Computed values

- glassy InGaZnO4, O atom (bonded to 4 In; 3.50 Å from the defect) at an O vacancy (charge +2; the missing O was bonded to 1 In and 2 Zn; nearest metals In at 2.2 Å, Zn at 2.4 Å, Zn at 2.5 Å, Ga at 2.7 Å and Ga at 2.8 Å): LAK on r2SCAN geometries (remark: such values missed their lab check; a learned potential made the glass) ¹⁷O quadrupolar coupling constant C_Q 3.70 MHz